First-principles data

Formula	Case	Functional	Remark	Segregation energy from a substitutional site in bulk Ru (negative if bound) (most stable site) [eV]
Mn atom at the [1-100]-axis symmetric tilt grain boundary on the (11-22) plane of hcp Ru	1 solute atom per 0.95 nm²	GGA-PBEsol	the same calculation in r2SCAN missed its lab check	0.02